DFT results

Formula & Case & Method & Remark & Result \\
\hline
amorphous InGaZnO_x (In/Ga/Zn molar ratio 5/1/3) & O atom (of a hydroxyl; neighbours Zn at 2.04 Å (which has 5 O), In at 2.13 Å (6 O), In at 2.47 Å (4 O); H at 0.985 Å; 0.98 Å from the defect) at interstitial H (charge -1; as a hydroxyl; nearest metals Zn at 2.4 Å, In at 2.5 Å, In at 2.6 Å, In at 2.9 Å and In at 3.1 Å) & LAK ΔSCF on r2SCAN geometries & a learned potential made the glass; it may ionize in a larger cell; metals trap two of the electrons, and in HSE06 such forms are almost never as stable as charge +1; includes a lasting rearrangement of the glass; without the cell's charged background, about 0.2 eV higher per unit of positive charge & oxygen 1s core-level binding energy minus its mean value in the film without defects 1.28 eV \\
a-InGaO (In:Ga = 1:1) & O atom (of a hydroxyl; neighbours In at 2.11 Å (which has 5 O), In at 2.12 Å (6 O); H at 0.989 Å; 0.99 Å from the defect) at interstitial H (charge -1; as a hydroxyl; nearest metals Ga at 2.6 Å, In at 2.6 Å, In at 2.6 Å, In at 2.7 Å and In at 3.2 Å) & LAK ΔSCF on r2SCAN geometries & a learned potential made the glass; it may ionize in a larger cell; metals trap two of the electrons, and in HSE06 such forms are almost never as stable as charge +1; without the cell's charged background, about 0.2 eV higher per unit of positive charge & oxygen 1s core-level binding energy minus its mean value in the film without defects 0.48 eV \\
a-HfO₂ on a-In₃GaZn₂O₈ & O atom (bonded to 1 Zn at 1.94 Å, 1 Hf at 2.09 Å and 1 In at 2.22 Å; 1.5 Å into the amorphous In3GaZn2O8 from the interface) in a stack & PBEsol ΔSCF on HSE06 geometries & atoms' shifts narrowly missed their lab check; one small model of the interface & core-level shift (CLS) of O 1s from its mean binding energy at interior sites of the amorphous In₃GaZn₂O₈ -0.51 eV; O 1s binding-energy shift in the initial-state approximation, referenced to the mean line inside the amorphous In₃GaZn₂O₈ layer -0.43 eV; final-state (relaxation) component of the O 1s chemical shift referenced to the mean peak position inside the amorphous In₃GaZn₂O₈ -0.08 eV \\
bixbyite In₂O₃ & fluorine-tin pair (Fᵢ–Sn_In), charge 0, on the In site with 6 O at 2.18 Å, atom: O with 1 Sn at 2.07 Å and 3 In at 2.16 to 2.28 Å, 2.1 Å from the defect & PBEsol ΔSCF on r2SCAN geometries & such values missed their lab check & binding-energy shift of the O 1s photoemission peak from its position in the defect-free material 0.45 eV \\
non-crystalline InGaZnO₄ & O atom (neighbours Ga at 1.85 Å (which has 4 O), In at 2.09 Å (5 O), In at 2.23 Å (5 O); 2.83 Å from the defect) at an O vacancy (charge +2; the missing O was bonded to 3 In and 1 Ga; nearest metals In at 2.2 Å, Ga at 2.2 Å, In at 2.4 Å, In at 2.9 Å and Zn at 3.5 Å) & HSE06 ΔSCF on r2SCAN geometries & not checked against measurements; a learned potential made the glass; without the cell's charged background, about 0.2 eV higher per unit of positive charge & oxygen 1s core-level binding energy minus its mean value in the film without defects 0.42 eV \\
amorphous Al2O3 on amorphous SiO2 & O atom (bonded to 1 Si at 1.60 Å and 1 Al at 1.77 Å with an angle of 131°; 0.5 Å into the amorphous Al2O3 from the interface) in a stack & PBEsol ΔSCF on HSE06 geometries & atoms' shifts narrowly missed their lab check; one small model of the interface & core-level shift (CLS) of O 1s from its mean binding energy at interior sites of the amorphous Al₂O₃ -0.46 eV; O 1s binding-energy shift in the initial-state approximation, referenced to the mean line inside the amorphous Al₂O₃ layer -0.60 eV; final-state (relaxation) component of the O 1s chemical shift referenced to the mean peak position inside the amorphous Al₂O₃ 0.14 eV \\
a-InGaO (In:Ga = 2:1) & O atom (of a hydroxyl; neighbours In at 2.19 Å (which has 6 O), In at 2.23 Å (6 O), In at 2.40 Å (5 O); H at 0.980 Å; 0.98 Å from the defect) at interstitial H (charge +1; as a hydroxyl; nearest metals In at 2.6 Å, In at 2.6 Å, In at 2.9 Å, In at 3.2 Å and Ga at 3.4 Å) & HSE06 ΔSCF on r2SCAN geometries & a learned potential made the glass; without the cell's charged background, about 0.2 eV higher per unit of positive charge & oxygen 1s core-level binding energy minus its mean value in the film without defects 1.69 eV \\
adsorbate-free Ru(0001) & O atom (in OS; bonded to S, and to Ru of the surface) of reacted SOCl2 (split into OS (on Ru) and 2 × Cl (on Ru)), surface coverage 0.99 nm⁻² & PBEsol ΔSCF on r2SCAN+rVV10 geometries & not checked against measurements; other products may be lower & ΔEB(O 1s) relative to S-bonded O in SOCl₂ gas with the surface's pre-adsorption work function added -4.02 eV \\
bare, unpassivated (100) MgO & O atom (bonded to H and C, and to Mg of the surface; donating an H bond to O) of intact adsorbed acetylacetone (enol), surface coverage 0.71 nm⁻² & HSE06 ΔSCF on r2SCAN+rVV10 geometries & not checked against measurements; at best metastable, as a reacted form is lower; less sure, as electrons probably drifted into a level that the hole pulls down & core-level O 1s binding-energy shift (relative to O bonded to H and C in gaseous Hacac) -0.07 eV \\
α-quartz SiO₂ & fluorine-tin pair (Fᵢ–Sn_Si), charge -1, atom: O with 1 Si at 1.59 Å and 1 Sn at 1.96 Å, 2.0 Å from the defect & HSE06 ΔSCF on r2SCAN geometries & such values missed their lab check & binding-energy shift of the O 1s photoemission peak from its position in the defect-free material -2.21 eV \\
SiO₂/4H-SiC(11̄00) interface & O atom (bonded to 2 Si at 1.65 Å with an angle of 116°; 3.9 Å from the defect's centre; 4.2 Å into the amorphous SiO2 from the interface) at a Si dangling bond (backed by three C) with added F (charge 0; 0.5 Å into the amorphous SiO2 from the interface) in a stack & PBEsol ΔSCF on HSE06 geometries & atoms' shifts narrowly missed their lab check; one small model of the interface & O 1s BE shift (reference: mean peak position inside the amorphous SiO₂, defect absent) -0.23 eV; initial-state term of the O 1s XPS chemical shift, measured from the mean peak position within the amorphous SiO₂ layer of the model without the defect -0.23 eV; O 1s CLS, screening part (ref. mean line inside defect-free a-SiO₂) 0.00 eV \\
non-crystalline Ga₂O₃ & O atom (neighbours Ga at 1.88 Å (which has 4 O), Ga at 1.89 Å (4 O), Ga at 1.95 Å (5 O); 1.97 Å from the defect) at an O vacancy (charge +2; the missing O was bonded to 2 Ga; nearest metals Ga at 2.4 Å, Ga at 2.7 Å, Ga at 3.0 Å, Ga at 3.3 Å and Ga at 3.5 Å) & LAK ΔSCF on r2SCAN geometries & not checked against measurements; a learned potential made the glass; without the cell's charged background, about 0.2 eV higher per unit of positive charge & oxygen 1s core-level binding energy minus its mean value in the film without defects 0.74 eV \\